Simulation summary

With r2SCAN, we obtain for the Hf–vacancy complex (HfSi–VN) in β-Si3N4 (P6_3/m, hexagonal) (nitrogen site having 3 silicon neighbours, mean distance 1.73 Å, excess of spin-up over spin-down worth 0 μB at charge +3 and 1 μB at charge +2, charge +2 relaxed to a metastable form) (remark: one charge is never the lowest (negative U); one charge would lose its carrier to a band; such energies were too low in their lab check) a classical (Franck-Condon) emission energy for radiative electron capture at charge +3 of 3.40 eV and a vertical photoionization energy for hole emission from charge state +3 of 1.59 eV.
With r²SCAN+rVV10, we obtain for the reaction Al-O + H2 → Al-H + H-O of one molecule with one Al-O bond in a-Zr2Al2O7 (at one 2.08 Å bond picked as typical, with the attacked Al bonded to 5 O, and the leaving O to 2 Al and 2 Zr at angles of 91°, 94° and 109° to the bond, with the molecule beside it, before it reacts) (remark: a learned potential made the glass) an Al–O distance for the scissile bond (attacked to departing atom) of 2.62 Å, an internuclear distance r between the target aluminum and the molecule's hydrogen atom that attacks it of 2.91 Å, a d(H_attacking–H_transferred) of 0.74 Å and a distance between the leaving O and the transferred H of 2.81 Å.
Calculations on La on Hf's site next to Y on Hf's site in monoclinic HfO2 (P21/c) (charge -1, spin 1/2, about C1 symmetry, nucleus: Y with 7 O at 2.15 to 2.46 Å, part of the defect, 2.17 Å from the atom with the most spin) with DD-PBE0 on HSE06 geometries (remark: this charge is never the stable one) yield a site spin magnetisation (Voronoi-cell integration) of -0.008 electrons.
Calculations on N2H4* → NH2NH* + H* on Ir(111) precovered with 2.9 PF3/nm² (1.03 nm² surface supercell) with harmonic transition-state theory on rev-vdW-DF2 (remark: this method missed its lab check on clean surfaces' barriers; any barrier to entering the layer is left out) yield a log10 of the reactive sticking coefficient at 300 °C, neglecting site blocking by the layer of 0.0.
With RPBE on r²SCAN geometries, we obtain for an Bi atom inserted into amorphous WSi2 (initial guess: largest voids, structure relaxed, mean across sites) (remark: the same calculation in r2SCAN missed its lab check; a learned potential made the glass; other atoms move most in some hops; a lower path may be missing; single hops understate the barrier to diffusion) a smallest single-jump activation barrier of 1.17 eV and an E_sol(TS) of the lowest-barrier hop, ref. bulk Bi of 3.67 eV.
Calculations on an ordered monolayer of the amine C4H11N (R-NH2 → RNH2*, R = butyl) on uncoated AlN(10-10) substrate (2.59 × 10¹⁴ molecules/cm², 2 per cell) with r²SCAN+rVV10 on rev-vdW-DF2 geometries (remark: this kind of calculation missed its lab check; such changes were mostly too negative; protons moved, so the layer isn't quite the equation's product) yield a ΔΦ (vacuum level shift, no band bending) of -1.08 eV.
With ωB97X-D3(BJ), we obtain for the vapor-phase conversion of NbI5 to Nb(CH3N(CH3)NH)I4 by protonolysis with (CH3)2NNH2 (byproduct HI) a first reactant's reacting Nb–I bond length of 2.60 Å, a first-reactant Mayer bond order for the Nb–I bond that undergoes reaction of 1.27, a Hirshfeld stockholder charge of the first reactant's niobium atom of 0.46 e, a H–N interatomic distance for the bond undergoing reaction in the second reactant of 1.01 Å and a Mayer bond index for the H-N bond that reacts in the second reactant of 0.99.
Calculations on Bi on a lattice site (BiSi) in Si (charge 0, spin 1/2, about Td symmetry, nucleus: Si with 4 Si at 2.36 Å, 6.67 Å from the atom with the most spin, mean of 4 alike) with r²SCAN on HSE06 geometries (remark: the cell is far too small for this state; the isotropic part lacks core polarization) yield a Fermi-contact hyperfine coupling a for silicon-29 of -7.27 MHz and an anisotropic part b of the silicon-29 hyperfine interaction (where A∥ = a + 2b) of -0.07 MHz.
With r2SCAN, we obtain for the Ga–O complex (Ga_Al–O_i) in sapphire (Al2O3) (most favourable atomic arrangement for each defect charge) (remark: the supercell may bias an open shell's anisotropy; not checked against measurements) a minimum eigenvalue of the elastic dipole tensor P(q = +1), electron chemical potential at the VBM (positive for a defect that expands the host) of 13.8 eV, a median eigenvalue of Pij for q = +1 and EF = Ev (positive = lattice expansion) of 16.8 eV and an elastic dipole tensor, max. principal value (q = +1, EF at VBM, > 0 for expansion) of 29.2 eV.
With rev-vdW-DF2, we obtain for the reaction SiH2I2* → SiH2I* + I* on Si-terminated NbSi2(10-12) precovered with 7.8 CH3 per nm² (1.53 nm² cell) (remark: this method missed its lab check on clean surfaces' barriers; the surface itself rearranges; an adsorbed state may be short-lived; it may split as it lands; the saddle has no imaginary mode on a rigid slab; the layer rearranges into a higher form than its reference, and a lower one may exist; may include a further rebuilding of the surface; an earlier saddle may be higher) an activation barrier relative to the adsorbed reactant of 0.86 eV.
Calculations on the cleavage of SiI3N(C(CH3)(NCH(CH3)2))(CH(CH3)2)* into N,N'-diisopropylacetamidinate (iPr-amd*) and SiI3* on Ni/Si-terminated NiSi(010) in the b < a < c setting (iPr-amd: N,N'-diisopropylacetamidinate) with optB88-vdW//rev-vdW-DF2 (remark: the same calculation in rev-vdW-DF2 missed its lab check; the surface itself rearranges; a lower, chelated state may have been missed; a lower path, on which other bonds change too, may exist; only an estimate, as no saddle converged; further bonds break past the saddle) yield an activation barrier relative to the adsorbed reactant of 0.70 eV.
With CCSD(T)//ωB97X-D3(BJ), we obtain for the gas-phase dissociative electron attachment e⁻ + SiF3(NEt2) → SiF2(NEt2)⁻ + F (remark: not checked against measurements) a thermochemical threshold at 0 K of 5.25 eV.
With DD-r²SCAN, we obtain for Re incorporated on the Ga sublattice (ReGa) in CuAu-I ordered In0.5Ga0.5As (P-4m2, tetragonal) (total magnetization (μB): 1 for q = +1, 0 for q = 0) (remark: such barriers missed their lab check, and real ones can be far lower) a ΔEb for electron capture, q = +1 (classical, from potential energy curves along the configuration coordinate) of 0.05 eV, a non-radiative electron-capture barrier by Marcus theory, starting from charge state +1 of 0.05 eV, a hole capture barrier Eb (classical, CCD, initial charge state q = 0) of 0.63 eV and a ΔEb for h⁺ capture (Marcus), initial charge state 0 of 0.56 eV.
With r2SCAN, we obtain for oxygen at an interstitial site near the junction of orthorhombic-phase HfO2(100) and amorphous SiO2 (4.8 Å from interface 1 in a-SiO2, bonded to 2 Si for q = 0 and to 2 Si for q = -2) (remark: one site in one model; the defect moves or rebonds away from this site; its depth differs with its charge; the same calculation in HSE06 missed its lab check) an effective correlation energy U (negative for negative-U behavior), charge state -1 of -0.44 eV.
With RPBE, we obtain for O diffusion along the coincidence interface of Cu(111) with β-Si3N4(0001) (commensurate 9:1 interface supercell, rotated 0°, Si3N4 strained -0.3%/-0.3%) (remark: the same calculation in r2SCAN missed its lab check; an idealized interface) a Q along [-101] (formation + migration) of 2.62 eV, a Q along [1-21] (formation + migration) of 2.62 eV, a change in diffusion activation energy from bulk to boundary (direction of lowest activation energy) of 2.16 eV and a Qgb,min − Q_bulk + E_seg of -0.70 eV.
Calculations on the reaction TiF4* + H* → TiF3* + HF* on Al-terminated Al3Ti(110) precovered with 17.1 H per nm² (1.4 nm² cell) with harmonic transition-state theory on rev-vdW-DF2 (remark: this method missed its lab check on clean surfaces' barriers; the layer rearranges into a higher form than its reference, and a lower one may exist; the search may have missed a lower arrangement of the layer; the barrier may be too low, as DFT didn't follow the whole path; a lower path may have been missed; a lower minimum lies just before the saddle; only an estimate, as no saddle converged; may be too fast, as any rise to the separated fragments isn't counted) yield a log10 of the forward reaction rate per site in s⁻¹ at unit coverages and 200 °C of -6.8, a log10 of the forward reaction rate per site in s⁻¹ at unit coverages and 300 °C of -3.4 and a log10 of the forward reaction rate per site in s⁻¹ at unit coverages and 400 °C of -1.0.
Calculations on an excess oxygen atom in a-W2N (mean over sampled cells, zero-point vibrations neglected) with r2SCAN (remark: not checked against measurements; a site's energy may be too low, if the glass itself settled; a cell of the glass isn't fully settled; a most stable site has a host atom moved to another place, and a lower one may have been missed; the glass itself settled at a site, which makes this unsure; a learned potential made the glass) yield a ΔE_sol per atom from triplet O2(g) at the lowest-energy site of -3.46 eV.
Calculations on the etch step (*Ge)3GeBr + MeOH(g) → (*Ge)3Ge(OCH3) + HBr(g) (MeOH replacing Br) on Ge(111), with one Br on each top Ge atom (1.25 nm² cell) with r²SCAN+rVV10 (remark: other bonds change too) yield a new Ge–O bond length in the product of 1.77 Å.
With PBEsol, we obtain for the Cl interstitial (Cl_i) in InP (in the lowest-lying minimum on its diffusion path) (remark: the same calculation in r2SCAN missed its lab check) an elastic dipole P at charge -1, Fermi level at the valence band maximum, with Pij = P δij (positive for expansion of the host) of 9.8 eV.
Calculations on Sr incorporated on the Li sublattice (SrLi) in ferroelectric TaLiO3 with r2SCAN yield a dNN(Sr–O) at q = +1 of 2.28 Å and a displacement of Sr from the lattice site in charge state +1 of 0.49 Å.
Calculations on Be-substituted polar orthorhombic Hf0.5Zr0.5O2 with Be on 3.12% of cation sites and 1.56% of the O sites vacant to compensate it (epitaxial constraint: polar phase (001), biaxial strain +2%, orientation of lowest energy for this phase, 1 SQS, Zr16Hf15BeO63) with PBEsol (remark: not checked against measurements) yield a shortest edge length of the pseudo-cubic unit cell of 4.977 Å, a middle pseudocubic lattice parameter of 5.133 Å and a longest pseudocubic lattice parameter of 5.342 Å.
Calculations on N incorporated on the O sublattice (NO) in cubic Sc2O3 (Ia-3, cubic) (charge state +2, C1 symmetry) with HSE06 at r²SCAN's lattice yield a length of the defect's N-O bond of 1.362 Å.
With HSE06 (partly with r²SCAN force constants) + T-matrix, we obtain for Ru on Ga's site in wurtzite GaN (P63mc) (charge +1) (remark: not checked against measurements; the defect's scattering is probably a little low; a charged defect's resonance can depend on the cell's size; from a small supercell, whose images affect the defect strongly) a lowest resonant phonon-scattering frequency, sharp or broad, from the scattering phase shifts of 3.5 THz.
With rev-vdW-DF2, we obtain for the reaction Mo(CH3C(O)CC(CH3)O)(acac)* → Mo(acac)* + CH3C(O)CC(CH3)O* on Mo(110) precovered with 11.4 O per nm² (1.75 nm² cell, acac: acetylacetonate) (remark: the layer has a lower arrangement that the search missed; the layer rearranges into a higher form than its reference, and a lower one may exist; the barrier may be too low, as DFT didn't follow the whole path) a d(Mo–O) at the transition state for the bond being cleaved of 2.71 Å, an imaginary frequency of the transition state (magnitude, rigid slab) of 40 cm⁻¹, a net Bader charge on the adsorbate in the activated complex of -0.33 e and a zero-point energy correction to the forward activation energy of -0.04 eV.